Simulation summary

* Cd2Hg3STe4 (Cm), -1.6% uniaxial strain along [010]: mBJ calculated smallest direct gap 0.417 eV
* rhombohedral NbGaF₆ (R3̄): r2SCAN static dielectric constant 14
* In2SeS (P2/m): PET-OMAD-S (machine-learned potential) (remark: doubtful: it relaxed to a cell whose proportions differ from the given one's by over 8%) bulk modulus 30 GPa
* orthorhombic AgSi (Immm): MACE-MPA-0 (machine-learned potential) formation energy 0.2 eV per atom
* monoclinic BeCdZnS₃ (Cm): r2SCAN (remark: without LO-TO splitting) highest zone-center phonon frequency 529 cm⁻¹
* monoclinic Be₂Cd₂ZnHgS₆ (Cm): PET-OMAD-S (machine-learned potential) transverse speed of sound in a polycrystal 2.251 km/s, elastic Debye temperature 276.5 K
* orthorhombic SrZn₂O₃ (Immm), -4.5% biaxial (001) strain at constant perpendicular cell length: r2SCAN energy relative to the unstrained cell 50.82 meV/atom, mean in-plane stress, positive in tension -16.00 GPa
* CuAuMg6Zn4 (Imm2): HSEsol calculated band gap 0.0 eV